Calculated properties

We ran DFT (PBEsol) on B19 AuTi [Pmma] (at 2.5 GPa) (remark: doubtful) and found that its magnetic moment per atom is 0.3 μB per atom.
We ran PBEsol+DMFT on Sn2Mn [I4/mcm] and found that its highest long-lived on-site d-electron moment in the paramagnetic (PM) phase is 2.160 Bohr magnetons and its largest unscreened (instantaneous) d-shell local moment is 2.744 Bohr magnetons.
When Pb2CaS3 [P-3m1] is calculated with DFT-LDA, the lowest optical phonon frequency at Γ (imaginary shown as negative) is 48.99 1/cm.
When C6H8Cl2N2Pd [P2/c] is calculated with HSE12s+SOC, the calculated E_g^dir is 3.583 eV and the harmonic mean of the directional hole effective masses is 1.153 m_e.
When NbMoN2 [P-6m2] is calculated with DFT (PBEsol), the DOS near E_F (about ±0.2 eV) is 0.439 states/eV per atom, the mean magnitude of the group velocity on the Fermi surface is 4.989 10⁵ m/s, the Hill shear modulus is 201.0 GPa, the Young's modulus (Voigt–Reuss–Hill average) is 507.6 GPa, the C11 is 616.6 GPa and the C12 is 187.2 GPa.
We ran rVV10 on Ta2WS4Se2 [P3m1] and found that its formation enthalpy is -0.9 eV per atom.
When PdTiSc2 [P4/mmm] is calculated with DFT (r2SCAN), the mean atomic volume is 19 Å3/atom.
We ran DFT (r2SCAN) on BiHgP [R3m] (remark: doubtful: it relaxed to a cell whose proportions differ from the given one's by over 8%) and found that its formation enthalpy is 0.1 eV per atom.
We ran GW (G₀W₀@r²SCAN) on MnBa2S3 [Pnma] (remark: not the ground state) and found that its calculated band gap is 2.4 eV.
When C8H12O4 [P-1] is calculated with DD-RSH-CAM, the calculated band gap is 8.0 eV.
When cubic perovskite NbKO3 (+2% uniaxial strain along [001]) is calculated with DFT (r2SCAN), the onset energy of strong light absorption (abs. coeff. 10/μm) is 2.759 eV, the optical reflectivity at a wavelength of 589 nm is 20.52 %, the index of refraction n for 589 nm light is 2.657, the Im(ñ) at 589 nm is 0.000, the index of refraction n for 193 nm light is 1.533 and the Im(ñ) at 193 nm is 0.584. When unstrained NbKO3 (Amm2) is measured, the refractive index is 2.3.
We ran hybrid DFT (HSE06) on W5Nb4 [I4/mmm] (+1.2% uniaxial strain along [110]) and found that its calculated band gap is 0.0 eV.